Computed values

Crystal; Symmetry; Theory; Result
Sr3Mn2TaO9; P-3m1; r2SCAN+U; "magnitude of the Ta quadrupole coupling constant 834 MHz; maximum tantalum nuclear quadrupole resonance (NQR) frequency 178 MHz"
SnLi₅As₃; C2/c; r²SCAN; "imaginary dielectric function ε2 (interband only) at 0.5 eV 13; imaginary dielectric function ε2 (interband only) at 0.75 eV 9.5; imaginary dielectric function ε2 (interband only) at 1 eV 7.4; imaginary dielectric function ε2 (interband only) at 1.25 eV 6.6; imaginary dielectric function ε2 (interband only) at 1.5 eV 6.0; imaginary dielectric function ε2 (interband only) at 2 eV 6.0"
In₃PtBa₂; Cm; r²SCAN; calculated band-gap energy 0.00 eV
Sr3In2P4; Pnnm; GW (G0W0 from r2SCAN); calculated band-gap energy 1.54 eV
BaSc2Pt2; I4/mmm; r²SCAN; "mean net atomic charge of Ba from Bader analysis 1.19 e; mean net atomic charge of Sc from Bader analysis 1.49 e; mean net atomic charge of Pt from Bader analysis -2.08 e"
PbC₁₂N₄H₁₀Br₂; P-1; r2SCAN+rVV10; "mh* (15° from a*) 1.6 m₀; hole mass along an axis tilted 18° from [1−1−1] 3.6 m₀; hole mass along an axis tilted 12° from [01−1] 11 m₀"
C7H8CuIN2O; P-1; r2SCAN+rVV10; "mean net atomic charge of N from Bader analysis -1.01 e; mean net atomic charge of H from Bader analysis 0.14 e; mean net atomic charge of Cu from Bader analysis 0.59 e; mean net atomic charge of C from Bader analysis 0.23 e; mean net atomic charge of O from Bader analysis -0.76 e; mean net atomic charge of I from Bader analysis -0.53 e"
Zr3Pd4Bi2Sb2; I-42m; r²SCAN; "magnitude of the Sb quadrupole coupling constant 111 MHz; maximum antimony nuclear quadrupole resonance (NQR) frequency 33.2 MHz"